Ba5In3HfTa3O18 [P3m1] by G0W0 with spin-orbit coupling => computed VBM–CBM gap 4.16 eV
SnAs2O7 [P21] by evGW0 => computed VBM–CBM gap 6.20 eV
EuB2O4 [P21/c] by HSE06 hybrid DFT => computed VBM–CBM gap 4.00 eV
Ba2SrIn2Se6 [C2/m] by HSE06 hybrid DFT => computed VBM–CBM gap 2.15 eV
ScMg2Ir2 [I4/mmm] by r2SCAN meta-GGA => computed VBM–CBM gap 0.00 eV
Ba16LaBi8In7O48 [Fm-3m] by r²SCANh => computed VBM–CBM gap 1.45 eV
TlSrVO4 [P212121] by HSE06 hybrid DFT => computed VBM–CBM gap 4.31 eV
Tl2Ge5S6 [P21/c] by DD-r²SCANH with spin-orbit coupling => computed VBM–CBM gap 1.16 eV